{"formula": "the reaction SiH3CH3* → SiH2CH3* + H* on Ni-terminated δ-Ni2Si(100) (axes b < a < c) precovered with 7.6 CH3 per nm²", "case": "1.05 nm² cell", "xc": "RPBE//rev-vdW-DF2", "remark": "the surface itself rearranges; the layer rearranges into a higher form than its reference, and a lower one may exist; the search may have missed a lower arrangement of the layer; getting through the layer probably has a higher barrier", "reverse activation barrier from the separately adsorbed products [eV]": 0.44}
{"formula": "the reaction H2* → 2 H* on Ni/Si-terminated NiSi(111) precovered with 6.9 Cl per nm²", "case": "1.16 nm² cell", "xc": "optB88-vdW//rev-vdW-DF2", "remark": "the same calculation in rev-vdW-DF2 missed its lab check on clean surfaces' barriers; the layer rearranges into a higher form than its reference, and a lower one may exist; DFT didn't follow the whole path", "reverse activation barrier from the separately adsorbed products [eV]": 0.55}
{"formula": "the reaction Si2H6* + F* → SiH3SiH2* + HF* on Ru/Si-terminated CsCl-type RuSi(110) precovered with 12.3 F per nm²", "case": "0.97 nm² cell", "xc": "rev-vdW-DF2", "remark": "this method missed its lab check on clean surfaces' barriers; the surface itself rearranges; the layer rearranges into a lower form than its reference; a pose with a barely broken bond is lower; an adsorbate has partly split; an adsorbed state may be short-lived; the layer has a lower arrangement that the search missed; may include a further rebuilding of the surface; only an estimate, as no saddle converged", "reverse activation barrier from the separately adsorbed products [eV]": 1.25}